Computed values

DFT-LDA run on polar o-phase Hf₀.₅Zr₀.₅O₂ (Pca21, No. 29) with Se at an anion-site fraction of 1.56%, fully relaxed, one Hf₁₆Zr₁₆O₆₃Se special quasirandom structure (SQS), single-domain, x_1 along the long axis and x_3 along P, with P referenced to fluorite (remark: not checked against measurements) finished: elastic constant C11 = 406 GPa, elastic constant C22 = 392 GPa, elastic constant C33 = 375 GPa, elastic constant C23 = 136 GPa, elastic constant C13 = 130 GPa, elastic constant C12 = 167 GPa